Calculated properties

the reaction Ru(PhEt)(chd)(g) + 2 H2(g) → Ru(s) + C6H6(g) + 4 C2H4(g) (PhEt: ethylbenzene, chd: 1,3-cyclohexadiene) was studied in rev-vdW-DF2 (remark: this method missed its lab check, putting depositions too far uphill), where its ΔE_elec of reaction equals 0.93 eV, its Gibbs reaction energy at 200 °C, all gases at 1 bar each equals -0.97 eV, its Gibbs reaction energy at 300 °C, all gases at 1 bar each equals -1.38 eV and its Gibbs reaction energy at 400 °C, all gases at 1 bar each equals -1.78 eV.
the reaction IrCl(CO)3(g) + 3/2 HCHO(g) → Ir(s) + 9/2 CO(g) + H2(g) + HCl(g) was studied in RPBE//rev-vdW-DF2 (remark: this method missed its lab check, putting depositions too far uphill), where its ΔE_elec of reaction equals 2.56 eV, its Gibbs reaction energy at 200 °C, all gases at 1 bar each equals -0.37 eV, its Gibbs reaction energy at 300 °C, all gases at 1 bar each equals -0.89 eV and its Gibbs reaction energy at 400 °C, all gases at 1 bar each equals -1.42 eV.
the molybdenum film growth reaction Mo(CH2CHCH2)4(g) + 12 H2O(g) → Mo(s) + 12 CO(g) + 22 H2(g) was studied in RPBE//rev-vdW-DF2 (remark: this method missed its lab check, putting depositions too far uphill), where its ΔE_elec of reaction equals 17.11 eV, its Gibbs reaction energy at 200 °C, all gases at 1 bar each equals -0.86 eV, its Gibbs reaction energy at 300 °C, all gases at 1 bar each equals -3.64 eV and its Gibbs reaction energy at 400 °C, all gases at 1 bar each equals -6.45 eV.
the reaction 1/2 [RhCl(CO)2]2(g) → Rh(s) + 1/2 Cl2(g) + 2 CO(g) was studied in r2SCAN+rVV10//rev-vdW-DF2 (remark: this method missed its lab check, putting depositions too far uphill), where its ΔE_elec of reaction equals 2.71 eV, its Gibbs reaction energy at 200 °C, all gases at 1 bar each equals 1.27 eV, its Gibbs reaction energy at 300 °C, all gases at 1 bar each equals 0.99 eV and its Gibbs reaction energy at 400 °C, all gases at 1 bar each equals 0.72 eV.